Calculated properties

formula; space group; system; functional; result
Pd₂Ca₃; R3̄; neutral antisite Pd on the Ca sublattice (10-fold site), simulation box of 30 atoms; r²SCAN; "mean outward relaxation of the nearest neighbours around the defect -0.115 Å; maximum host-atom displacement Δr_max 0.203 Å"
Sn₃IrLa(100); I4mm; d_slab = 7.1 Å; HSE12s; work function φ 4.20 eV
Al₅Rh₄Ti(110); P4/mmm; d_slab = 6.3 Å; HSE06; density of states N(E) averaged over approximately E_F ± 0.2 eV 0.469 states/eV per atom
Mo₂Nb; I4/mmm; -; PBEsol; atomic volume 16.0 Å^3/atom